{"compound": "rhombohedral Ni3Si4 (nickel silicide)", "space_group": "R-3m, No. 166", "system": "Sn-on-Si substitution (Sn_Si) (6-fold site), 1 in 16", "method": "DFT-LDA", "remark": "doubtful: it includes the strain energy of another functional's geometry", "substitution energy [eV]": 0.6}
{"compound": "weberite-type Na2Te2O7", "method": "DFT (r2SCAN)", "lattice constant a [Å]": 7.251, "lattice constant b [Å]": 10.12, "lattice constant c [Å]": 7.460}
{"compound": "orthorhombic Ba-Sr-Pd compound Ba2SrPd", "space_group": "Immm, No. 71", "system": "(010) face, 9.1 Å film", "method": "rev-vdW-DF2", "remark": "doubtful: it includes the strain energy of another functional's geometry", "surface energy [J/m²]": 0.4}
{"compound": "tetragonal Ta2Si (ditantalum silicide)", "space_group": "I4/mcm, No. 140", "system": "Ni-on-Ta substitution (Ni_Ta), 1 in 16", "method": "PET-OMat-S (machine-learned potential)", "substitution energy [eV]": 1.3}
{"compound": "monoclinic Sn2PtS6 (tin platinum sulfide)", "space_group": "C2/m, No. 12", "system": "two-dimensional (2D) nanosheet, 1 layer", "method": "MACE-MPA-0+D3(BJ) (machine-learned potential)", "formation energy [eV per atom]": -0.4}
{"compound": "Hf3Zr3Ti2N8", "space_group": "Cm", "system": "neutral Zr-on-Ti antisite (site 2 of 2), 48-atom cell", "method": "DFT (PBEsol)", "density of states within about 0.4 eV of the Fermi level [states/eV per atom]": 0.349}
{"compound": "trigonal SiSn", "space_group": "P-3m1, No. 164", "system": "(10-10) face, 11.0 Å film, hydrogen-capped", "method": "DFT (r2SCAN)", "ionization energy [eV]": 4.6}
{"compound": "trigonal HfOsP (hafnium osmium phosphide)", "space_group": "P31m, No. 157", "system": "neutral Os vacancy defect (Vac_Os), 27-atom cell, from the pure elements", "method": "hybrid DFT (HSE06)", "remark": "doubtful: it includes the strain energy of another functional's geometry", "formation energy [eV]": 1.1}
{"compound": "Bi2Sb4STe8", "space_group": "Cm", "system": "sheet, 2 layers", "method": "DFT-LDA", "calculated band gap [eV]": 0.4}
{"compound": "tetragonal BaAgSeF", "space_group": "P4/nmm, No. 129", "system": "(100) face, 4.3 Å film", "method": "DFT (PBEsol)", "electron affinity [eV]": 3.0}
{"compound": "double perovskite Y2CoMnO6", "method": "hybrid DFT (HSE06)", "magnetic moment [μB per atom]": 0.6}
{"compound": "Ta4AlS8", "space_group": "F-43m", "method": "DFT (PBEsol)", "Poisson's ratio (Hill average)": 0.319}
{"compound": "hexagonal Ru-Rh compound RuRh3", "space_group": "P63/mmc, No. 194", "system": "(0001) face, 8.6 Å film", "method": "DFT (r2SCAN)", "calculated band gap [eV]": 0.0}
{"compound": "Ba3Zr2TaO9", "space_group": "P-3m1", "system": "Hf substituting for Zr, 1 in 4", "method": "hybrid DFT (HSE06)", "density of states within about 0.4 eV of the Fermi level [states/eV per atom]": 0.171}
{"compound": "NbW2Mo", "space_group": "Fm-3m", "method": "MS-B86bl", "density of states within about 0.4 eV of the Fermi level [states/eV per atom]": 0.431}
{"compound": "BiSeBr (bismuth selenobromide)", "system": "neutral Se vacancy defect (Vac_Se) in a sheet, 36-atom cell", "method": "DFT (PBEsol)", "remark": "doubtful", "electron affinity [eV]": 4.5}
{"compound": "zincblende gallium nitride", "space_group": "F-43m, No. 216", "system": "W-on-Ga substitution (W_Ga), 1 in 16", "method": "DFT (r2SCAN)", "remark": "doubtful: the moment doesn't fit the electron count, so bands are partly filled on this k-mesh", "net spin moment of the cell [μB]": 2.312, "largest spin moment on one atom [μB]": 1.056}
{"compound": "rhombohedral KTlO2 (potassium thallium oxide)", "space_group": "R-3m, No. 166", "method": "DFT (r2SCAN)", "volume [Å³ per atom]": 16}
{"compound": "tetragonal Ti-In-Sn compound Ti5In2Sn", "space_group": "I4/mmm, No. 139", "system": "neutral Sn vacancy defect (Vac_Sn), 40-atom cell, from the pure elements", "method": "vdW-DF3-opt1", "remark": "doubtful: it includes the strain energy of another functional's geometry", "formation energy [eV]": 4.5}
{"compound": "YGa3Al2", "space_group": "P-3m1", "system": "(11-20) surface, 9.0 Å film", "method": "vdW-DF-C09", "remark": "doubtful", "density of states within about 0.2 eV of the Fermi level [states/eV per atom]": 0.631}
{"compound": "monoclinic Ta-In compound Ta4In", "space_group": "C2/m, No. 12", "system": "(100) face, 13.5 Å film", "method": "MVS", "density of states within about 0.2 eV of the Fermi level [states/eV per atom]": 1.111}
{"compound": "monoclinic PtSe2Br2", "space_group": "C2/m, No. 12", "system": "two-dimensional (2D) nanosheet, 2 layers", "method": "evGW0@r²SCAN", "calculated smallest direct gap [eV]": 2.096}
{"compound": "Cs2LaLuS4", "space_group": "P-3m1", "system": "Sr substituting for La, 1 in 4", "method": "MACE-MPA-0 (machine-learned potential)", "substitution energy [eV]": 1.8}
{"compound": "monoclinic Ca-Mg-Al compound Ca3Mg2Al", "space_group": "P2/m, No. 10", "system": "neutral Mg vacancy defect (Vac_Mg) (next to 8 Ca and 6 Mg), 48-atom cell, from the pure elements", "method": "DFT (r2SCAN)", "formation energy [eV]": 0.8}
{"compound": "hexagonal Ta4ZnGaC2 (tantalum zinc gallium carbide)", "space_group": "P-6m2, No. 187", "system": "(11-20) face, 7.7 Å film", "method": "optB88-vdW", "remark": "doubtful: it includes the strain energy of another functional's geometry", "surface energy [J/m²]": 2.8}
{"compound": "orthorhombic Ba-Mg-Ag compound BaMgAg", "space_group": "Pnma, No. 62", "system": "(001) face, 17.9 Å film", "method": "HSE12s", "work function [eV]": 2.3}
{"compound": "tetragonal Ti-Mo-Co compound Ti4MoCo3", "space_group": "P4/mmm, No. 123", "method": "DFT (PBEsol)", "lowest optical phonon at the zone centre (negative if imaginary) [cm⁻¹]": 74.14}
{"compound": "trigonal In2Ga4As3Sb3", "space_group": "P31m, No. 157", "method": "HISS+SOC", "calculated band gap [eV]": 0.3}
{"compound": "Hf2PdNi3Al2", "space_group": "P3m1", "system": "(11-20) surface, 10.2 Å film", "method": "DFT-LDA", "work function [eV]": 4.6}
{"compound": "tetragonal RbK2OsO4 (rubidium potassium osmium oxide)", "space_group": "I-4m2, No. 119", "method": "r²SCAN+rVV10", "magnetic moment [μB per atom]": 0.1}
{"compound": "WRh3", "space_group": "Pm-3m", "system": "(311) surface, 10.4 Å film", "method": "DFT (r2SCAN)", "density of states within about 0.2 eV of the Fermi level [states/eV per atom]": 0.808}
{"compound": "Ta2S (tantalum sulfide)", "system": "vanadium-on-Ta substitution (13-fold site) in a sheet, 12.5% V", "method": "DFT (PBEsol)", "remark": "doubtful", "net spin moment of the cell [μB]": 0.313, "largest spin moment on one atom [μB]": 0.199}